MEAM (force field) predicts that MoPd4 (I4/m) (+3% biaxial strain in the (001) plane) (remark: without LO-TO splitting) has a maximum zone-center phonon frequency (no LO-TO splitting) of 213 cm^-1.

rVV10 predicts that H3SBr (R3m) (+1.5% uniaxial strain along [1-100]) (remark: without LO-TO splitting) has a maximum zone-center phonon frequency (no LO-TO splitting) of 2122 cm^-1.

MACE-MPA-0 (machine-learned potential) gives TaCu3 (I4/mmm) (on the lattice of TaNi3) (remark: without LO-TO splitting) a maximum zone-center phonon frequency (no LO-TO splitting) of 235 cm^-1.

LDA predicts that YCuOSe (P4/nmm) (at 10 GPa) (remark: without LO-TO splitting) has a maximum zone-center phonon frequency (no LO-TO splitting) of 578 cm^-1.

GGA-PBEsol predicts that PtZn2Cu4 (I4/mmm) (remark: without LO-TO splitting) has a maximum zone-center phonon frequency (no LO-TO splitting) of 275 cm^-1.

HSE06 gives Nb3Zn2 (I4/mmm) (remark: without LO-TO splitting) a maximum zone-center phonon frequency (no LO-TO splitting) of 237 cm^-1.

GGA-PBEsol gives Zr8Ni3Ge (P422) (remark: without LO-TO splitting) a maximum zone-center phonon frequency (no LO-TO splitting) of 233 cm^-1.

LDA predicts that Cs2SrOsO6 (Fm-3m) (remark: without LO-TO splitting) has a maximum zone-center phonon frequency (no LO-TO splitting) of 835 cm^-1.

GGA-PBEsol gives LiZrRhGe (F-43m) (remark: without LO-TO splitting) a maximum zone-center phonon frequency (no LO-TO splitting) of 406 cm^-1.

GGA-PBEsol gives CdMgPt2Al (I-4m2) (remark: without LO-TO splitting) a maximum zone-center phonon frequency (no LO-TO splitting) of 399 cm^-1.

r²SCAN gives BaPBiO6 (P312) (remark: without LO-TO splitting) a maximum zone-center phonon frequency (no LO-TO splitting) of 713 cm^-1.

r²SCAN gives Cu3Au-type Pt3Cd (+1.6% biaxial strain in the (001) plane) (remark: without LO-TO splitting) a maximum zone-center phonon frequency (no LO-TO splitting) of 186 cm^-1.

r²SCAN gives IrCoNi2Si2 (P4mm) (remark: without LO-TO splitting) a maximum zone-center phonon frequency (no LO-TO splitting) of 480 cm^-1.

GGA-PBEsol gives GaAlBiSb (Cc) (+4.5% shear strain between [001] and [010]) (remark: without LO-TO splitting) a maximum zone-center phonon frequency (no LO-TO splitting) of 306 cm^-1.

r2SCAN+D3(BJ) predicts that Sc2BiSbSe4Te2 (Cm) (remark: without LO-TO splitting) has a maximum zone-center phonon frequency (no LO-TO splitting) of 260 cm^-1.

r²SCAN gives NbW4Mo (C2/m) (+3% uniaxial strain along [010]) (remark: without LO-TO splitting) a maximum zone-center phonon frequency (no LO-TO splitting) of 271 cm^-1.